Calculated properties

Formula & Space group & Theory & Result \\
\hline
Li3GaP2 & Ibam & r2SCAN shifted to the HSE06 gap & refractive index n$_a$ at 589 nm 3.03; index of refraction along b at a wavelength of 589 nm 3.04; c-axis refractive index at 589 nm 3.43 \\
rhombohedral Cr$_3$InMg$_2$S$_8$ & R$\bar{3}$m & r2SCAN shifted to the HSE06 gap & RI at 589 nm (polarization ⊥ c) 2.80; c-axis refractive index at 589 nm 2.72 \\
LiSmO2 & P21/c & r2SCAN shifted to the HSE06 gap & refractive index at 589 nm at 6° to the c axis 1.97; 589 nm index of refraction with vibration direction approximately normal to (100) 1.98; index of refraction along b at a wavelength of 589 nm 1.99 \\
tetragonal AuRb$_2$Br$_7$ & I4/mmm & r2SCAN+rVV10 shifted to the HSE06 gap & RI at 589 nm (polarization ⊥ c) 3.47; c-axis refractive index at 589 nm 3.35 \\
monoclinic C$_{11}$H$_{11}$NO$_2$ & P2$_1$ & r2SCAN+rVV10 shifted to the HSE06 gap & index of refraction along b at a wavelength of 589 nm 1.69; index of refraction at 589 nm along a principal axis tilted 43° from a 1.76; refractive index at 589 nm at 29° to the c axis 1.85 \\
orthorhombic HgAg$_2$SI$_2$ & Cmc2$_1$ & r2SCAN+rVV10 shifted to the HSE06 gap & refractive index n$_a$ at 589 nm 2.39; index of refraction along b at a wavelength of 589 nm 2.51; c-axis refractive index at 589 nm 2.55 \\
ZrNAt & Pmmn & r2SCAN shifted to the HSE06 gap+SOC & refractive index n$_a$ at 589 nm 3.21; index of refraction along b at a wavelength of 589 nm 2.60; c-axis refractive index at 589 nm 2.72 \\
tetragonal ScBaTe$_2$F & P4/mmm & r2SCAN+rVV10 shifted to the HSE06 gap & RI at 589 nm (polarization ⊥ c) 3.52; c-axis refractive index at 589 nm 2.58 \\